Computed values

* SrLaIn2 (P4/mmm): DFT (r2SCAN) volume per atom 32.1 Å³ per atom
* beryllium phosphate (C2/c): DFT (r2SCAN) volume per atom 9.7 Å³ per atom